Calculated properties

| Compound | Space group | System | Method | Remark | Result | observed |
|---|---|---|---|---|---|---|
| tetragonal SrBe2PAs | No. 107 | - | TM | - | hole mass (harmonic mean over directions) 0.188 m_e | - |
| trigonal CsKAsH | No. 156 | - | B1WC | - | calculated band gap 1.70 eV | - |
| rhombohedral HgRhF6 | No. 148 | - | N12 | - | magnetic moment 0.12 μB per atom | - |
| tetragonal TiCu2Sn | No. 123 | - | HSE | - | calculated band gap 0.00 eV | - |
| orthorhombic Ti2TaCu3 | No. 47 | - | DFT-LDA | - | density of states within about 0.2 eV of the Fermi level 0.937 states/eV per atom | - |
| InGeSb | Cm | on the lattice of InGeBi | HSE | - | calculated band gap 0.00 eV | - |
| rhombohedral GaAlSe3 | No. 161 | - | PET-OMAD-S (machine-learned potential) | - | shear modulus (Hill average) 29.52 GPa; Young's modulus (Hill average) 78.39 GPa; elastic constant C11 127.3 GPa; elastic constant C12 59.12 GPa; elastic constant C13 46.06 GPa; elastic constant C33 125.8 GPa | - |
| In3Al2As4Sb | Imm2 | - | HSE | - | calculated band gap 0.89 eV | - |
| Y2Ir2In | Immm | - | HISS | - | calculated band gap 0.00 eV | - |
| trigonal Ti3TaAl2N2 | No. 156 | - | HSE | - | calculated band gap 0.00 eV | - |
| trigonal ordered Cd0.5Hg0.5S | No. 156 | - | Stillinger-Weber (force field) | - | volume 25.0 Å³ per atom | - |
| monoclinic Pb3SnSe3S | No. 8 | - | r²SCAN | - | volume 28.4 Å³ per atom | - |
| Pb5Si3 | Cm | - | r²SCAN | - | density of states within about 0.2 eV of the Fermi level 0.147 states/eV per atom | - |
| hexagonal LiSrP | No. 187 | -2.4% biaxial strain in the (11-20) plane | GGA-PBEsol | - | calculated band gap 0.65 eV | - |
| Y2Ni8SnGe | Immm | - | r²SCAN | - | formation energy -0.42 eV per atom | - |
| MnCo2In3 | Cmmm | - | GGA-PBEsol | - | magnetic moment 0.78 μB per atom | - |
| Tl2CdZnF6 | P4/mmm | +2.4% biaxial strain in the (001) plane, other dimensions held | GGA-PBEsol | - | energy relative to the unstrained cell 8.585 meV/atom; mean in-plane stress, positive in tension 3.442 GPa | - |
| tetragonal V3Mo5 | No. 123 | at 12 GPa | GGA-PBEsol | - | lowest optical phonon at the zone centre (negative if imaginary) 75.09 cm⁻¹ | - |
| hexagonal CsDyS2 | No. 194 | - | r²SCAN | - | volume 29.1 Å³ per atom | - |
| monoclinic ordered Hf0.5Zr0.5S1.5Se0.5 | No. 8 | - | r2SCAN+D3(BJ)-ATM | - | hole mass (harmonic mean over directions) 0.371 m_e | - |
| trigonal ordered Mg0.5Zn0.5S0.25Se0.75 | No. 156 | - | HSE | without LO-TO splitting | highest zone-center phonon 370 cm⁻¹ | - |
| orthorhombic KCa2TaO5 | No. 71 | - | GGA-PBEsol | without LO-TO splitting | highest zone-center phonon 733 cm⁻¹ | - |
| trigonal PbRuTeO6 | No. 149 | -1% biaxial strain in the (0001) plane | GGA-PBEsol | - | lowest optical phonon at the zone centre (negative if imaginary) 80.76 cm⁻¹ | - |
| monoclinic LiGaSTe | No. 9 | - | r2SCAN+D3(BJ)-ATM | - | mean electronic relative permittivity 5.806; long-wavelength refractive index (mean over directions) 2.410 | - |
| orthorhombic ordered CsSnBr2Cl0.5I0.5 | No. 38 | - | GGA-PBEsol | - | hole mass (harmonic mean over directions) 0.074 m_e; shear modulus (Hill average) 7.22 GPa; Young's modulus (Hill average) 19.32 GPa; highest zone-centre vibration of the computed cell 162.2 cm⁻¹; Poisson's ratio (Hill average) 0.338; longitudinal speed of sound in a polycrystal 2.624 km/s | - |
| monoclinic In2GaPSb2 | No. 8 | - | GGA-PBEsol | - | highest zone-centre vibration of the computed cell 333.6 cm⁻¹ | - |
| tetragonal LaYNb2O8 | No. 82 | - | r²SCAN | doubtful | hole mass (harmonic mean over directions) 1.959 m_e | - |
| EuOF | R-3m | - | LDA (VWN) | - | density of states within about 0.2 eV of the Fermi level 1.703 states/eV per atom; spin polarisation near the Fermi level 100 %; largest spin moment on one atom 6.091 μB | - |
| Al6PAs3Sb2 | P-4m2 | - | GGA-PBEsol | doubtful | mean electronic relative permittivity 10.31; mean lattice thermal conductivity at 300 K 27.68 W/(m K); lattice thermal conductivity across the c axis at 300 K 32.00 W/(m K); lattice thermal conductivity along the c axis at 300 K 19.04 W/(m K); mean lattice thermal conductivity at 300 K with a single isotope of each element 28.00 W/(m K); long-wavelength refractive index (mean over directions) 3.211 | - |
| rhombohedral yttrium orthoscandate | No. 161 | - | r²SCAN | - | calculated band gap 5.13 eV | YScO3 (amorphous): band gap 6.0 eV (film) |
| tetragonal Mg4AuCu | No. 97 | - | AM05 | - | volume 18.7 Å³ per atom | - |
| trigonal diiron silicide | No. 164 | - | TM | - | volume 10.4 Å³ per atom | - |